DFT results

According to DD-PBE0 on HSE06 geometries, a silver dopant on a magnesium site in MgO (charge +2, spin 1/2, about D4h symmetry, nucleus: Mg with 6 O at 2.04 to 2.11 Å, 4.28 Å from the atom with the most spin, mean of 2 alike) (remark: the isotropic part lacks core polarization) has an isotropic HFCC of magnesium-25 of -0.92 MHz and an anisotropic ²⁵Mg hyperfine coupling constant b (A∥ = a + 2b) of -0.57 MHz.